Q: What does DFT-r2SCAN give for orthorhombic CrMo₂Co₅ (space group Cmmm) (remark: doubtful: the cell and its end members may not have kept one structure)?
A: The Cr₃Co₅–Mo₃Co₅ mixing energy (Cmmm endmembers as reference) is -10.17 meV/atom.